Simulation summary

| Compound | Symmetry | System | Functional | Remark | log₁₀ solubility of Cl (Cl/host atomic ratio) at 100 °C | log₁₀ solubility of Cl (Cl/host atomic ratio) at 400 °C | log₁₀ solubility of Cl (Cl/host atomic ratio) at 800 °C |
|---|---|---|---|---|---|---|---|
| RuTi intermetallic | Pm-3m, no. 221 | Cl interstitial, HCl/H₂ atmosphere at 1 bar per gas, in the absence of compound formation | r2SCAN+rVV10 on rescaled r2SCAN geometries | not checked against measurements | -86.2 | -50.1 | -33.3 |